DFT results

With PBEsol, we obtain for tetragonal ordered Hf0.5Zr0.5SiO4 (I-4) a calculated density of 6.481 g/cm3, an average nearest-neighbor distance of 1.739 Å, a lattice parameter along the a axis of 4.726 Å, a lattice parameter c of 10.41 Å and an avg. distance from Si to its 4 NNs of 1.660 Å. Calculations on an Y substitutional on Ba (Y_Ba) (8-fold site) in rhombohedral Ba6Ni5O15 (R32) (site fraction 1/6) with HSE06 yield a calculated maximum bandgap in the neighbourhood of the Fermi energy of 2.547 eV, a calculated highest occupied to lowest unoccupied eigenvalue gap of 2.547 eV, a net magnetic moment of the simulation cell (spin only) of 5 μ_B and a highest spin moment of any atom of 1.947 μ_B.